ε-silver vanadium oxide [C2/m] was studied in r²SCAN, where its dE_g/dP equals -42.0 meV/GPa, its calculated dE_g/d ln V equals 3.12 eV, its calculated derivative of the smallest direct gap with respect to ln V equals 3.42 eV and its bulk modulus under hydrostatic loading equals 74.4 GPa.
barium iodate (Ba(IO3)2) [C2/c] was studied in r²SCAN, where its stiffness coefficient c11 equals 70.3 GPa, its stiffness coefficient c12 equals 20.9 GPa, its stiffness coefficient c13 equals 13.0 GPa, its stiffness coefficient c22 equals 25.7 GPa, its stiffness coefficient c23 equals 12.7 GPa and its stiffness coefficient c33 equals 69.3 GPa.
Within r²SCAN, TiRh5Al4 [P4/mmm] is found to have a 3d orbital population per Ti atom (occupied states) of 2.7, an E_F-referenced center of mass of the occupied Ti 3d partial DOS of -2.43 eV, a 4d orbital population per Rh atom (occupied states) of 8.5, an E_F-referenced center of mass of the occupied Rh 4d partial DOS of -3.34 eV, a 3p orbital population per Al atom (occupied states) of 2.1 and an E_F-referenced center of mass of the occupied Al 3p partial DOS of -4.58 eV.
Li2Sb(CO3)(PO4) [P21/m] was studied in HSE, where its calculated smallest valence-to-conduction band separation at the same k-point equals 5.51 eV, its calculated E_g^SOC equals 5.44 eV and its calculated SOC-corrected minimum direct gap equals 5.44 eV.